Simulation summary

According to PET-MAD-S 1.6 (machine-learned potential), AuIn2 (space group Pnma) (-1% biaxial strain in the (001) plane) has an energy relative to the unstrained cell of 0.962 meV/atom and a mean in-plane stress, positive in tension of -0.678 GPa.